Simulation summary

* GdCo₂Ge₂ (space group I4/mmm): DFT-PBE crystallographic density Dx 8.667 g/cm³, ⟨dNN⟩ 2.492 angstrom, a-axis lattice constant 3.978 angstrom, length of lattice vector c 10.18 angstrom, mean Co-site bond distance (CN = 4) 2.339 angstrom [lab value: a = 3.996, c = 10.096 Å (CeAl2Ga2 type)]
* Li₂Ca₄ZnCd (space group R3̄m): DFT-PBEsol crystallographic density Dx 2.719 g/cm³, ⟨dNN⟩ 3.229 angstrom, a-axis lattice constant 5.335 angstrom, length of lattice vector c 26.16 angstrom, mean Zn-site bond distance (CN = 8) 3.235 angstrom
* Al₂SbAs (space group F4̄3m): DFT-PBEsol crystallographic density Dx 3.995 g/cm³, ⟨dNN⟩ 2.529 angstrom, a-axis lattice constant 11.86 angstrom
* InP, -0.75% uniaxial strain along [110]: DFT-r2SCAN crystallographic density Dx 4.720 g/cm³, ⟨dNN⟩ 2.552 angstrom, min. P–1NN distance 2.552 angstrom, maximum distance from P to its first-shell neighbors 2.556 angstrom, mean strain normal to the load axis 0.198 % [lab value: unstrained InP (F-43m): density 4.81 g/cm³]
* Pb2ZnTe3 (space group I-4m2): DFT-PBEsol crystallographic density Dx 6.155 g/cm³, ⟨dNN⟩ 2.882 angstrom, a-axis lattice constant 4.554 angstrom, length of lattice vector c 22.44 angstrom, mean Pb-site bond distance (CN = 4) 3.100 angstrom
* Si₅GeSb₈ (space group Pm): DFT-PBEsol crystallographic density Dx 4.464 g/cm³, ⟨dNN⟩ 2.624 angstrom, a-axis lattice constant 10.80 angstrom, lattice parameter b 4.323 angstrom, length of lattice vector c 10.82 angstrom, lattice parameter β (conventional cell) 119.1 deg
* Zn₄SSeTe₂ (space group Amm2): DFT-PBEsol crystallographic density Dx 5.385 g/cm³, ⟨dNN⟩ 2.439 angstrom, a-axis lattice constant 8.192 angstrom, lattice parameter b 8.190 angstrom, length of lattice vector c 11.54 angstrom, mean Zn-site bond distance (CN = 4) 2.509 angstrom
* Al₃PAs₂ (space group C222): DFT-PBE crystallographic density Dx 3.198 g/cm³, ⟨dNN⟩ 2.429 angstrom, a-axis lattice constant 5.659 angstrom, lattice parameter b 16.97 angstrom, length of lattice vector c 5.660 angstrom
* LiCrRu₂ (space group Fm3̄m): DFT-PBE crystallographic density Dx 8.772 g/cm³, ⟨dNN⟩ 2.523 angstrom, a-axis lattice constant 5.825 angstrom, mean Cr-site bond distance (CN = 8) 2.523 angstrom
* HfZr₂MoO₈ (space group Pmm2): DFT-PBEsol crystallographic density Dx 7.633 g/cm³, ⟨dNN⟩ 2.097 angstrom, a-axis lattice constant 3.548 angstrom, lattice parameter b 3.549 angstrom, length of lattice vector c 10.11 angstrom, mean Mo-site bond distance (CN = 4) 2.085 angstrom
* NaCl-type HgS: DFT-PBEsol crystallographic density Dx 9.470 g/cm³, ⟨dNN⟩ 2.732 angstrom, a-axis lattice constant 5.465 angstrom, mean Hg-site bond distance (CN = 6) 2.732 angstrom [lab value: HgS (cinnabar, P3121): density 8.176 g/cm³ (298 K, artificial)]
* NbTiC (space group P3m1): DFT-PBE crystallographic density Dx 6.224 g/cm³, ⟨dNN⟩ 2.153 angstrom, a-axis lattice constant 3.086 angstrom, length of lattice vector c 4.941 angstrom, mean Ti-site bond distance (CN = 3) 2.137 angstrom
* Janus SnSSe: PBE+D3(BJ) crystallographic density Dx 5.288 g/cm³, ⟨dNN⟩ 2.643 angstrom, a-axis lattice constant 3.754 angstrom, length of lattice vector c 5.911 angstrom, mean Sn-site bond distance (CN = 6) 2.657 angstrom
* ZrRuSi₂ (space group P4/mmm): DFT-PBE crystallographic density Dx 6.749 g/cm³, ⟨dNN⟩ 2.767 angstrom, a-axis lattice constant 3.998 angstrom, length of lattice vector c 3.825 angstrom, mean Ru-site bond distance (CN = 12) 2.787 angstrom
* PdPtSi₂ (space group P2₁/m): DFT-PBE crystallographic density Dx 9.750 g/cm³, ⟨dNN⟩ 2.445 angstrom, a-axis lattice constant 5.622 angstrom, lattice parameter b 3.576 angstrom, length of lattice vector c 6.060 angstrom, lattice parameter β (conventional cell) 90.16 deg
* Ba₃ZrPb₂O₉ (space group P4/mmm): DFT-PBE crystallographic density Dx 7.378 g/cm³, ⟨dNN⟩ 2.314 angstrom, a-axis lattice constant 4.305 angstrom, length of lattice vector c 12.89 angstrom, mean Pb-site bond distance (CN = 5) 2.159 angstrom
* Ba₃HfTi₂O₉ (space group Amm2): DFT-r2SCAN crystallographic density Dx 6.768 g/cm³, ⟨dNN⟩ 2.108 angstrom, a-axis lattice constant 12.04 angstrom, lattice parameter b 5.801 angstrom, length of lattice vector c 5.830 angstrom, mean Hf-site bond distance (CN = 6) 2.071 angstrom
* Na₄CrPtF₁₂ (space group R3̄m): DFT-PBE crystallographic density Dx 3.720 g/cm³, ⟨dNN⟩ 2.066 angstrom, a-axis lattice constant 5.567 angstrom, length of lattice vector c 28.28 angstrom, mean Na-site bond distance (CN = 12) 2.825 angstrom
* WAu (space group Pm3̄m): DFT-PBEsol crystallographic density Dx 19.27 g/cm³, ⟨dNN⟩ 2.773 angstrom, a-axis lattice constant 3.201 angstrom, mean Au-site bond distance (CN = 8) 2.773 angstrom
* AlB₂P₃ (space group P6̄m2): PBE+D3(BJ) crystallographic density Dx 2.546 g/cm³, ⟨dNN⟩ 2.006 angstrom, a-axis lattice constant 3.225 angstrom, mean P-site bond distance (CN = 3) 2.035 angstrom
* Ge₄S₅TeSe₂ (space group Cm): DFT-r2SCAN crystallographic density Dx 4.701 g/cm³, ⟨dNN⟩ 2.459 angstrom, a-axis lattice constant 12.08 angstrom, lattice parameter b 7.196 angstrom, length of lattice vector c 7.172 angstrom, lattice parameter β (conventional cell) 123.5 deg
* Ba4ZnCdSn2 (space group R-3m): DFT-PBE crystallographic density Dx 5.317 g/cm³, ⟨dNN⟩ 3.625 angstrom, a-axis lattice constant 5.972 angstrom, length of lattice vector c 29.25 angstrom, mean Zn-site bond distance (CN = 8) 3.635 angstrom
* In3P2Sb (space group P3m1): DFT-PBE crystallographic density Dx 4.950 g/cm³, ⟨dNN⟩ 2.622 angstrom, a-axis lattice constant 4.364 angstrom, length of lattice vector c 10.74 angstrom, mean In-site bond distance (CN = 4) 2.680 angstrom
* HfWO5 (space group Pmn21): DFT-PBE crystallographic density Dx 7.223 g/cm³, ⟨dNN⟩ 1.903 angstrom, a-axis lattice constant 3.861 angstrom, lattice parameter b 3.947 angstrom, length of lattice vector c 13.35 angstrom, average first-shell bond length around the Hf site 1.984 angstrom
* CaTaCo₅Ni₅ (space group Cmm2): DFT (LDA) crystallographic density Dx 9.358 g/cm³, ⟨dNN⟩ 2.365 angstrom, a-axis lattice constant 4.655 angstrom, lattice parameter b 8.004 angstrom, length of lattice vector c 7.706 angstrom, mean Ta-site bond distance (CN = 18) 2.890 angstrom
* B2 NiAl: DFT-PBE crystallographic density Dx 5.876 g/cm³, ⟨dNN⟩ 2.505 angstrom, a-axis lattice constant 2.893 angstrom, shortest Ni–X distance (X any atom) 2.505 angstrom [lab value: density 5.86 g/cm³, a = 2.887 Å (B2 (CsCl type), stoichiometric)]
* SnBe₄SSe₄ (space group Imm2): DFT-PBEsol crystallographic density Dx 4.361 g/cm³, ⟨dNN⟩ 2.259 angstrom, a-axis lattice constant 3.647 angstrom, lattice parameter b 3.687 angstrom, length of lattice vector c 28.47 angstrom, mean Sn-site bond distance (CN = 4) 2.814 angstrom
* TeSe (space group P63mc): DFT-PBEsol crystallographic density Dx 4.036 g/cm³, ⟨dNN⟩ 2.727 angstrom, a-axis lattice constant 4.571 angstrom, length of lattice vector c 9.391 angstrom, shortest Te–X distance (X any atom) 2.727 angstrom
* VNbO4 (space group Cmmm): DFT-PBE crystallographic density Dx 5.158 g/cm³, ⟨dNN⟩ 2.001 angstrom, a-axis lattice constant 6.624 angstrom, lattice parameter b 6.730 angstrom, length of lattice vector c 3.002 angstrom, mean V-site bond distance (CN = 6) 2.001 angstrom
* TeSMoO9 (space group Amm2): DFT-PBE crystallographic density Dx 2.928 g/cm³, ⟨dNN⟩ 1.707 angstrom, a-axis lattice constant 3.133 angstrom, lattice parameter b 8.120 angstrom, length of lattice vector c 17.82 angstrom, mean S-site bond distance (CN = 4) 1.641 angstrom
* TaW₃CN₃ (space group P3m1): DFT-PBEsol crystallographic density Dx 15.81 g/cm³, ⟨dNN⟩ 2.182 angstrom, a-axis lattice constant 2.891 angstrom, length of lattice vector c 11.41 angstrom, mean Ta-site bond distance (CN = 6) 2.240 angstrom
* PbZn₄SeTe₄ (space group R3m): DFT-r2SCAN crystallographic density Dx 5.811 g/cm³, ⟨dNN⟩ 2.639 angstrom, a-axis lattice constant 4.290 angstrom, length of lattice vector c 56.90 angstrom, mean Zn-site bond distance (CN = 4) 2.617 angstrom